Simulation summary

compound, space group, theory, remark, ΔE_mix vs. P-3m1 ZrMo2O8 and P-3m1 ZrW2O8 [meV atom⁻¹]
MoO8WZr, No. 156, PET-OMat-S+D3(BJ) (machine-learned potential), doubtful: the cell and its end members may not have kept one structure, 0.760